{"formula": "Ge–Ge bond oxidation in Ge(GeH3)(OH)F-GeH3 (a germanium cluster model) by H2O2 in aqueous solution", "case": "with 3 extra water molecules treated explicitly, 1 mol L⁻¹ etchant, oxidation via a multistep mechanism", "xc": "ωB97M-V/C-PCM//B3LYP-D4", "remark": "this method missed its lab check", "Gibbs free energy of association of the separated reactants into the reactant complex at 25 °C [kJ mol⁻¹]": 26.4, "G_rel of the 1st TS (Ge–O formation with 2-fold H transfer, 25 °C, separated reactants as reference) [kJ mol⁻¹]": 62.9, "G_rel of the intermediate (adduct, 25 °C, separated reactants as reference) [kJ mol⁻¹]": 59.8, "TS2 free energy at 25 °C referenced to infinitely separated reactants (Ge-O bond making, Ge-Ge and O-O bond breaking) [kJ mol⁻¹]": 112.2, "product-complex free energy at 25 °C, referenced to the free reactants [kJ mol⁻¹]": -352.1}
{"formula": "α-quartz silica", "case": "nearest-neighbor Na_{i}–B_{Si} pair, charge +1, spin 1/2, about C1 symmetry, nucleus: Na with 6 O at 2.20 to 2.62 Å, part of the defect, 2.26 Å from the atom with the most spin", "xc": "HSE06", "remark": "not fully relaxed", "²³Na nuclear quadrupole coupling constant [MHz]": -4.25, "η": 0.82, "atomic spin population (Voronoi partitioning) [electrons]": -0.001, "s-orbital spin population in the atom's PAW sphere [electrons]": -0.001, "integrated p spin density inside the atomic PAW sphere [electrons]": -0.001}
{"formula": "threefold-coordinated Si atom (C_3≡Si•) near the interface of SiO2 on polar 4H-SiC faces", "case": "0.8 Å into the 4H-SiC from interface 1, the Si face, (0001), of 4H-SiC against SiO2, total charge 0, reaction: Si-H + H′2 → Si-H′ + HH′", "xc": "HSE06 + transition-state theory with a kT/h prefactor", "remark": "one path at one site in one model; an end point may not be fully relaxed; the reactants have a lower arrangement; this method missed its lab check", "log₁₀ of the forward reaction rate (s⁻¹) including zero-point energy at 125 °C": -20.7, "log₁₀ of the forward reaction rate (s⁻¹) including zero-point energy at 400 °C": -6.8}
{"formula": "Ni(CH2CHCH2)Cp adsorbed on Ni/Si-terminated NiSi(111) precovered with 1.7 CH2CHCH2 per nm²", "case": "cell cross-section 1.16 nm^2", "xc": "rev-vdW-DF2", "remark": "this method missed its lab check on clean surfaces", "formation energy relative to gaseous Ni(CH2CHCH2)Cp [eV]": -1.86}
{"formula": "amorphous Ga-Zn oxide (Ga:Zn = 1:2)", "case": "O atom (bonded to 4 Zn at 1.93 to 1.99 Å), defect-free, quenched sample 3", "xc": "HSE06 on r²SCAN geometries", "remark": "such values missed their lab check; a learned potential made the glass", "¹⁷O quadrupolar coupling constant C_Q [MHz]": -2.27}
{"formula": "clean θ-TaN(0001) (Ta-terminated)", "case": "ordered monolayer of the amine C8H19N (R-NH2 → RNH2*, R = octyl), 4.48 molecules per square nanometre, with 1 in the computational cell", "xc": "r²SCAN+rVV10 on rev-vdW-DF2 geometries", "remark": "this kind of calculation missed its lab check; such changes were mostly too negative", "ΔWF upon coating [eV]": -3.04}
{"formula": "surface reaction SiIN(C(CH3)(NCH3))(CH3)(ads) → SiN(C(CH3)(NCH3))(CH3)(ads) + I(ads) on CoSi2(110) (Co/Si termination)", "xc": "harmonic transition-state theory on rev-vdW-DF2", "remark": "this method missed its lab check on barriers; the barrier may be too low, as DFT didn't follow the whole path", "log10 of the forward rate constant in s⁻¹ at 200 °C": 9.3, "log10 of the forward rate constant in s⁻¹ at 300 °C": 9.8, "log10 of the forward rate constant in s⁻¹ at 400 °C": 10.2, "log10 of the reverse rate constant in s⁻¹ at 300 °C, per site at unit coverages": 2.5}
{"formula": "reaction of the AlN model cluster Al(OH)2(H2O)-NHAl(OH)2(H2O) with two molecules of HF in water that breaks the Al–N bond", "case": "route starting with metal binding of the new group, in 1 M pre-associated etchant with 3 extra explicit solvent waters", "xc": "PBE0-D3(BJ)/SMD//B3LYP-D4", "remark": "this method missed its lab check; includes the metal's uptake of water; the metal may hold too few waters; forms with a further bridge, which can be much lower, were left out", "Gibbs free energy of association of the separated reactants into the reactant complex at 25 °C [kJ mol⁻¹]": -34.0, "relative Gibbs energy of TS1 (Al-F formation, 25 °C, separated reactants taken as zero) [kJ mol⁻¹]": -12.0, "relative Gibbs energy of intermediate 1 (bond intact, new group other than H2O on the metal center, 25 °C, separated reactants = 0) [kJ mol⁻¹]": -68.3, "G(TS2) − ΣG(isolated reactants) for the Al–F bond-forming step at 25 °C [kJ mol⁻¹]": -29.5}
{"formula": "Zr(NEtMe)4 adsorbed on bare In0.5Ga0.5As(110)", "case": "intact molecule, surface coverage 0.51 nm^-2", "xc": "r²SCAN+rVV10", "remark": "the alloy is an ordered stand-in", "distortion energy of the surface on adsorption [eV]": 0.72, "adsorbate preparation energy [eV]": 1.42, "interaction energy of adsorbate and substrate frozen in their adsorbed geometries [eV]": -4.18, "nonlocal correlation contribution to the adsorption energy (dispersion) [eV]": -0.94}
{"formula": "bromellite (beryllium oxide)", "case": "point defect H_{i}, total spin moment of 1 μB in the 0 charge state and 0 μB in the -1 charge state", "xc": "DD-r²SCAN", "remark": "one charge is never the lowest (negative U); such barriers missed their lab check, and real ones can be far lower", "classical barrier to electron trapping by the defect in charge state 0, from configuration-coordinate curves [eV]": 1.20, "Marcus barrier for conduction-band electron capture by the 0 charge state [eV]": 0.85, "ΔEb for hole capture, q = -1 (classical, from potential energy curves along the configuration coordinate) [eV]": 1.79, "Marcus barrier for hole capture in charge state -1 [eV]": 1.01}
{"formula": "MgZnO2 (Pmc2₁) with W replacing 3.12% of the Mg atoms, a dopant density of 6.6×10²⁰ cm⁻³", "case": "ordered alloy host, neutral dopants in a periodic supercell, lattice fixed at undoped r2SCAN values, Cs site, without spin-orbit coupling", "xc": "TASK on r²SCAN geometries", "remark": "not checked against measurements; another form is close in energy, and other methods may prefer it", "EF − EC (rigid-band approximation, undoped host at the same electron concentration) [eV]": 0.687, "Fermi-level DOS of the undoped crystal in the rigid-band approximation (RBA) at the same electron density n [per eV per cm³]": 1.6e+21}
{"formula": "SiO2 on Si(001) under 1.5% biaxial compression", "case": "Si atom (bonded to 1 H at 1.60 Å and 3 Si at 2.32 to 2.33 Å; bonded to the added H; 8.7 Å into the Si from the other interface) at interstitial H (charge +1; 8.1 Å into the Si from the interface) in a stack", "xc": "HSE06", "remark": "one small model of the interface", "ground-state IAO charge of Si [e]": 0.22}